First-principles data

Within hybrid DFT (HSE06), an O vacancy with added N near the interface of amorphous HfO2 on amorphous SiO2 (1.2 Å into the amorphous HfO2 from interface 1) (remark: one site in one model; includes a wider rearrangement of the stack; this method missed its lab check) is found to have a Fermi level above the amorphous HfO2 VBM at which charge states +2 and -1 have equal formation energy of 2.18 eV.
extra O atom at an interstitial site near the amorphous HfO2/amorphous Al2O3 interface (3.1 Å into the amorphous HfO2 from interface 1, bonded to 2 Hf + 1 O at charge +2, bonded to 3 Hf at charge -2) was studied in hybrid DFT (HSE06) (remark: one site in one model; a metastable level; the glass itself may hold the carrier; includes a wider rearrangement of the stack; the defect moves or rebonds away from this site; not converged with the cell's size; this method missed its lab check), where its Fermi level above the amorphous HfO2 VBM at which charge states +1 and 0 have equal formation energy equals 0.55 eV, its trap level (+1/0) below E_C of a-HfO2 equals 5.00 eV, its Fermi level above the amorphous Al2O3 VBM at which charge states +1 and 0 have equal formation energy equals 0.72 eV and its trap level (+1/0) below E_C of a-Al2O3 equals 4.72 eV.